DFT results

monoclinic Ca3V2O8(100) with a rhombohedral MgPdF6(01-12) overlayer was studied in r²SCAN+rVV10 with HSE06 band edges, where its valence band offset Ev(film) − Ev(substrate) equals -2.62 eV and its conduction band offset Ec(film) − Ec(substrate) equals -3.38 eV. monolayer GeS on Td-MoTe2 was studied in r²SCAN+rVV10, where its unrelaxed W_sep equals 0.311 J m-2, its interlayer distance equals 3.18 Å, its WF of the contact equals 4.79 eV and its vacuum-level shift ΔE_vac upon sheet adsorption equals 0.0494 eV. Within r²SCAN+rVV10, Fm-3m NiO(100) on P63/mmc CuAlO2(10-10) is found to have a work of separation of 0.931 J m-2, a shortest interatomic distance across the interface of 2.20 Å and an interfacial dipole shift of 0.386 eV. Within r²SCAN+rVV10 with HSE06 band edges, hexagonal MoS2(0001) with a trigonal Ho2O2Se(0001) overlayer (remark: 4f levels left out) is found to have a valence band offset Ev(film) − Ev(substrate) of 0.732 eV and a conduction band offset Ec(film) − Ec(substrate) of 2.25 eV. Within r²SCAN+rVV10 with HSE06 band edges, orthorhombic RuGa2(010) with a cubic BP(100) overlayer is found to have a valence band offset Ev(film) − Ev(substrate) of -0.867 eV and a conduction band offset Ec(film) − Ec(substrate) of 0.494 eV. Within r²SCAN+rVV10, cubic SrO(100) covered by cubic LiCl(100) is found to have a work of separation of 0.742 J m-2, a shortest interatomic distance across the interface of 2.31 Å and an interfacial dipole shift of 2.72 eV. Sr3TeO6 (space group #14) was studied in r²SCAN, where its bulk modulus equals 113 GPa. Within r²SCAN+rVV10, R-3c Al2O3(01-12) on Cmc21 Al4CO4(110) is found to have a work of separation of 1.74 J m-2, a shortest interatomic distance across the interface of 1.80 Å and an interfacial dipole shift of 0.358 eV. tetragonal TlInSe2(100) covered by orthorhombic Ag3AsS4(010) was studied in r²SCAN+rVV10, where its work of separation equals 0.351 J m-2, its shortest interatomic distance across the interface equals 2.83 Å and its interfacial dipole shift equals 0.186 eV. Within r²SCAN+rVV10 with HSE06 band edges, cubic CeO2(110) with a cubic SiGe(110) overlayer is found to have a valence band offset Ev(film) − Ev(substrate) of 2.70 eV and a conduction band offset Ec(film) − Ec(substrate) of 0.230 eV. Within r²SCAN+rVV10, orthorhombic PtO2(110) covered by tetragonal CoSn2(101) is found to have a shortest interatomic distance across the interface of 1.90 Å and an interfacial dipole shift of -2.88 eV. Within r²SCAN, a (100)-oriented surface of Fe13Ge3 (space group #221) is found to have a surface energy γ of 1.9 J m-2. P63/mmc Ti2AlC(0001) on R3m MoS2(0001) was studied in r²SCAN+rVV10 (remark: this method failed a lab check: work of separation), where its work of separation equals 3.41 J m-2. 2L-Nb3Br8 was studied in r²SCAN+rVV10, where its work of separation equals 0.223 J m-2, its interlayer shear force constant per unit area equals 8.50 GPa/nm and its interlayer distance between facing atomic planes equals 3.21 Å. Within r²SCAN+rVV10 with HSE06 band edges, Fm-3m ScAs(100) on I41/amd HfSiO4(101) (remark: this method failed a lab check: a barrier's change between two metals on one substrate) is found to have a Schottky barrier height for electrons of 3.38 eV and a Schottky barrier height for holes of 3.91 eV. Within r²SCAN+rVV10, Ti3C2Cl2/ML BiOBr is found to have an unrelaxed W_sep of 0.229 J m-2, an interlayer distance of 3.29 Å, a WF of the contact of 4.52 eV and a vacuum-level shift ΔE_vac upon sheet adsorption of 0.167 eV. Within r²SCAN+rVV10, tetragonal Ca2ZnN2(001) covered by zinc-blende ZnTe(110) is found to have a work of separation of 0.566 J m-2, a shortest interatomic distance across the interface of 1.97 Å and an interfacial dipole shift of 2.40 eV. Within HSE06+SOC, AlAs0.25Sb0.75/AlAs0.75Sb0.25 on AlAs0.5Sb0.5(110) is found to have a conduction band offset Ec(second layer) − Ec(first layer) of 0.0248 eV, a valence band offset Ev(first layer) − Ev(second layer) of 0.405 eV, a calculated band gap Eg of the first layer of 1.14 eV and a calculated band gap Eg of the second layer of 1.57 eV. Within r²SCAN+rVV10, Pm-3m BaNbO3(110) on P63/mmc MnSb(10-10) is found to have a shortest interatomic distance across the interface of 2.09 Å. Within r²SCAN, rutile NbO2 is found to have a bulk modulus of 254 GPa. When NbO2 (I41/a) is measured, the bulk modulus is 235 GPa. Sn(100) on Hf-ended SrHfO3(010) (orthorhombic perovskite structure) was studied in r²SCAN+rVV10 with HSE06 band edges, where its Schottky barrier height for electrons equals 2.30 eV. orthorhombic ZnSiN2(100) with a bcc V(110) overlayer was studied in r²SCAN+rVV10 with HSE06 band edges (remark: this method failed a lab check: a barrier's change between two metals on one substrate), where its Schottky barrier height for electrons equals 1.88 eV and its Schottky barrier height for holes equals 3.00 eV. monoclinic HfZrO4(001) [ferroelectric hafnia (100)] with a monoclinic HfSe3(001) overlayer was studied in r²SCAN+rVV10 with HSE06 band edges, where its valence band offset Ev(film) − Ev(substrate) equals 2.72 eV and its conduction band offset Ec(film) − Ec(substrate) equals -2.18 eV. Sc5Zr3N8 (space group #166) was studied in the RPA on formation and cohesion (on r²SCAN's orbitals) (remark: from hcp Zr), where its RPA formation energy equals -2.02 eV atom⁻¹. Within r²SCAN+rVV10, rock-salt CdO(100) covered by orthorhombic AuSn4(010) (remark: this method failed a lab check: work of separation) is found to have a work of separation of 0.940 J m-2. monoclinic ZrSe3(001) covered by trigonal Sb2Te(0001) was studied in r²SCAN+rVV10 (remark: this method failed a lab check: work of separation), where its work of separation equals 0.329 J m-2. P63/mmc BN(0001) on Pnma MgB4(100) was studied in r²SCAN+rVV10 with HSE06 band edges, where its valence band offset Ev(film) − Ev(substrate) equals -4.28 eV and its conduction band offset Ec(film) − Ec(substrate) equals 0.560 eV. Within r²SCAN+rVV10, trigonal CaMg2Bi2(0001) covered by hexagonal La(0001), lattice match 2 (remark: this method failed a lab check: work of separation) is found to have a work of separation of 1.40 J m-2. P-421c Pd4Se(001) on Pca21 ZrO2(100) was studied in r²SCAN+rVV10, where its shortest interatomic distance across the interface equals 2.07 Å and its interfacial dipole shift equals 0.136 eV. Within r²SCAN+rVV10, tetragonal Sr2TiO4(001) covered by orthorhombic SrSnO3(010) is found to have a work of separation of 2.88 J m-2, a shortest interatomic distance across the interface of 2.09 Å and an interfacial dipole shift of 2.28 eV. tetragonal BaSrTi2O6(100) [perovskite (110)] with a rutile IrO2(100) overlayer was studied in r²SCAN+rVV10 with HSE06 band edges (remark: this method failed a lab check: a barrier's change between two metals on one substrate), where its Schottky barrier height for electrons equals 0.866 eV and its Schottky barrier height for holes equals 2.44 eV. Al0.1875Ga0.8125As/In0.125Al0.125Ga0.75As0.8125Sb0.1875 on GaAs(001) was studied in HSE06+SOC, where its conduction band offset Ec(second layer) − Ec(first layer) equals -0.0822 eV, its valence band offset Ev(first layer) − Ev(second layer) equals -0.381 eV, its calculated band gap Eg of the first layer equals 1.53 eV and its calculated band gap Eg of the second layer equals 1.07 eV.